ordered In0.5Al0.5P0.5Sb0.5 (space group #25) by PET-OMat-S (machine-learned potential) → shear modulus (VRH average) 27.36 GPa, VRH Young's modulus 69.97 GPa
In3P2As (space group #156) by MACE-MPA-0 (machine-learned potential) → shear modulus (VRH average) 25.50 GPa, VRH Young's modulus 67.40 GPa, stiffness matrix element C11 104.1 GPa, stiffness matrix element C12 46.12 GPa, stiffness matrix element C13 39.05 GPa, stiffness matrix element C33 110.8 GPa
Ti3Co3GeSi2 (space group #174) by MACE-MPA-0 (machine-learned potential) → shear modulus (VRH average) 75.16 GPa, VRH Young's modulus 198.8 GPa, stiffness matrix element C11 264.7 GPa, stiffness matrix element C12 121.7 GPa, stiffness matrix element C13 165.9 GPa, stiffness matrix element C33 243.9 GPa
Ge2BiSb3Te8 (space group #6) by MACE-MPA-0 (machine-learned potential) → shear modulus (VRH average) 9.56 GPa, VRH Young's modulus 26.51 GPa, Hill-averaged Poisson ratio 0.387, polycrystalline longitudinal sound velocity 2.781 km/s, isotropic aggregate V_S 1.196 km/s, Θ_D (elastic) 128.2 K
SiGe (space group Imm2) by DFT-PBE → shear modulus (VRH average) 55.47 GPa, VRH Young's modulus 133.1 GPa, Hill-averaged Poisson ratio 0.200, empirical-model Hv 8.376 GPa, polycrystalline longitudinal sound velocity 6.234 km/s
W5GeSi9 (space group Fmm2) by MACE-MPA-0 (machine-learned potential) → shear modulus (VRH average) 193.7 GPa, VRH Young's modulus 477.5 GPa
zinc-blende BeSe (space group F-43m) by DFT-r2SCAN → shear modulus (VRH average) 56.35 GPa, VRH Young's modulus 137.0 GPa, stiffness matrix element C11 134.5 GPa, stiffness matrix element C12 53.09 GPa, stiffness matrix element C44 70.07 GPa
Ir2GaSb (space group #187) by PET-MAD-S 1.6 (machine-learned potential) → shear modulus (VRH average) 56.99 GPa, VRH Young's modulus 152.7 GPa, stiffness matrix element C11 196.3 GPa, stiffness matrix element C12 155.7 GPa, stiffness matrix element C13 91.43 GPa, stiffness matrix element C33 383.4 GPa